We ran DFT (LDA) on trigonal MoC in P3m1 (+3% biaxial strain in the (0001) plane) and found that its ε⊥ (normal to the (0001) plane) is -2.725 %.